{"compound": "GeZrSnO6", "space_group": "No. 8", "method": "DFT-PBEsol", "total (electronic + ionic) dielectric constant": 17.0}
{"compound": "Ca3P2O8", "space_group": "No. 12", "expt.": "Ca3P2O8 (α, P21/c): static permittivity = 9.4 (ceramic, microwave frequency, sintered 1500 C for 8 h)", "method": "DFT (r2SCAN)", "total (electronic + ionic) dielectric constant": 25.9}
{"compound": "AlGa3S2Te4", "space_group": "P1", "method": "DFT (r2SCAN)", "total (electronic + ionic) dielectric constant": 10.5}
{"compound": "NaMgSb", "space_group": "No. 216", "method": "DFT (LDA)", "remark": "doubtful", "total (electronic + ionic) dielectric constant": 13.5}
{"compound": "Ca2In4SO7", "space_group": "No. 160", "method": "DFT-PBEsol", "total (electronic + ionic) dielectric constant": 12.1}
{"compound": "K3Na6As2P", "space_group": "No. 71", "method": "DFT (r2SCAN)", "total (electronic + ionic) dielectric constant": 15.2}
{"compound": "ScCuS2", "space_group": "No. 113", "method": "DFT (r2SCAN)", "remark": "doubtful", "total (electronic + ionic) dielectric constant": 21.6}
{"compound": "SrCd2P2", "space_group": "No. 164", "method": "DFT-PBEsol", "remark": "doubtful", "total (electronic + ionic) dielectric constant": 21.3}
{"compound": "BeSiN2", "space_group": "No. 122", "method": "DFT (r2SCAN)", "total (electronic + ionic) dielectric constant": 8.5}
{"compound": "KInC2O6", "space_group": "No. 148", "method": "DFT-PBEsol", "total (electronic + ionic) dielectric constant": 7.3}
{"compound": "CsKPbF6", "space_group": "No. 156", "system": "biaxially strained by -3% in the (0001) plane, cell otherwise fixed", "method": "DFT-PBEsol", "total (electronic + ionic) dielectric constant": 11.9}
{"compound": "MgHg2Be3S6", "space_group": "No. 8", "method": "DFT-PBEsol", "total (electronic + ionic) dielectric constant": 10.8}